First-principles data

Formula	System	Functional	Remark	Result
amorphous HfO2 surface at a coverage of 6.7 F atoms per nm²	C atom (bonded to H, 2 C and Ru; one of 10 alike) of intact adsorbed RuCp2, surface coverage 0.84 nm⁻²	r²SCAN ΔSCF on r²SCAN+rVV10 geometries	not checked against measurements; one small patch, and a learned potential made the glass; the surface is metastable, as it has a lower form	core-level C 1s binding-energy shift (relative to C bonded to H, 2 C and Ru in gaseous RuCp2) 0.44 eV; initial-state part of the C 1s shift (relative to C bonded to H, 2 C and Ru in gaseous RuCp2) 1.37 eV; final-state (screening) part of the C 1s shift (relative to C bonded to H, 2 C and Ru in gaseous RuCp2) -0.93 eV
silanol-terminated SiO2 (α-cristobalite, (101) face) with 4.9 single ≡Si–OH sites per nm²	C atom (in C6H18N3Zr; bonded to 2 H, N and C; one of 2 alike) of the adsorbed product of the step O-Zr(NEtMe)3* + NH3 → O-Zr(NH2)(NEtMe)2* + HNEtMe (earlier: Zr(NEtMe)4 binds at O-H and loses NEtMe as HNEtMe), surface coverage 0.61 nm⁻²	HSE06 ΔSCF on r²SCAN+rVV10 geometries	not checked against measurements; the product may have lower forms	C 1s core-level shift (CLS) vs. gas-phase TEMAZ C bonded to 2 H, N and C -0.09 eV